Sr4ZnO5 [No. 79] (same cell size and shape as Ca4ZnO5) was studied in DFT-r2SCAN, where its calculated E_g (direct) equals 3.709 eV.
Within DD-RSH-CAM+SOC, SnSTe [No. 24] is found to have a calculated E_g (direct) of 2.260 eV.
Within DFT-r2SCAN, ordered Cs0.5K0.5BeBr3 [No. 8] is found to have a calculated E_g (direct) of 5.227 eV.
Sr2SnS4 [No. 11] was studied in DD-PBE0, where its calculated E_g (direct) equals 3.690 eV.
Within DFT-HSE06, Sr4YSc7O16 [No. 6] (at 2 gigapascals) is found to have a calculated E_g (direct) of 5.172 eV.
ordered In0.75Al0.25Sb0.75As0.25 [No. 8] (uniaxially strained by -1% along [100]) was studied in B3PW91, where its calculated E_g (direct) equals 0.913 eV.
Within DFT-PBEsol, K2HgSiS3Se [No. 8] is found to have a calculated E_g (direct) of 1.525 eV.
Within DFT-HSE06, CaAl2Te4 [No. 97] is found to have a calculated E_g (direct) of 2.180 eV.
Within DFT-HSE06, ordered Cd0.75Zn0.25S [No. 160] is found to have a calculated E_g (direct) of 2.258 eV.
Within RS-DDH, B2NP [No. 115] is found to have a calculated E_g (direct) of 2.103 eV.
HgPbSSe [No. 186] was studied in DFT-r2SCAN, where its calculated E_g (direct) equals 0.879 eV.
LuFCl2 [No. 15] (at 8 gigapascals) was studied in MS0, where its calculated E_g (direct) equals 5.595 eV.
Within DFT-HSE06, ordered In0.5Ga0.5P0.25As0.75 [No. 160] is found to have a calculated E_g (direct) of 0.580 eV.
chalcopyrite ZnSiN2 (+1% equibiaxial strain in (001), other strain components zero) was studied in GLLB-SC, where its calculated E_g (direct) equals 4.995 eV.
Hg2Be3S5 [No. 160] was studied in evGW0@r²SCAN, where its calculated E_g (direct) equals 1.982 eV.
Within DFT (LDA), ordered LiTlS0.5Te1.5 [No. 5] (+0.5% (001) biaxial strain) is found to have a calculated E_g (direct) of 0.558 eV.